DFT-r2SCAN predicts that Ba2Ge5Si3O18 (space group P-6) has a density of 4.43 g/cm³, an energy above competing phases of 12 meV/atom and a cohesive energy of 5.64 eV/atom.

Boltzmann equation in r2SCAN+U gives tondiite Cu3Mg(OH)6Cl2 (temperature: 300, grain: 50) a mean width of the phonons, as a share of their frequency, at 300 K by the Boltzmann equation in r2SCAN+U of 3.32 % and a share of the lattice thermal conductivity that is tunnelling between modes at 300 K by the Boltzmann equation in r2SCAN+U of 5.75 %.